DFT results

LAK on r2SCAN geometries gives a Ga atom (bonded to 5 O; 1.90 Å from the defect) at an O vacancy (charge +2; the missing O was bonded to 2 Ga and 1 Zn; nearest metals Ga at 1.9 Å, Ga at 2.0 Å, Zn at 2.2 Å, Zn at 3.1 Å and Ga at 3.2 Å) in amorphous Ga-Zn oxide (Ga:Zn = 1:1) (remark: such values missed their lab check; a learned potential made the glass) a gallium-71 quadrupolar coupling C_Q of 5.4 MHz.